When hcp W is calculated with RPA@r2SCAN, the energy relative to the Pm-3n structure is 449.7 meV/atom. We ran rSCAN on bcc Co (remark: doubtful: it includes the strain energy of another functional's geometry) and found that its energy relative to the Pm-3n structure is -80.21 meV/atom. We ran MACE-MPA-0 (machine-learned potential) on face-centered cubic Ta and found that its energy relative to the Pm-3n structure is 261.0 meV/atom.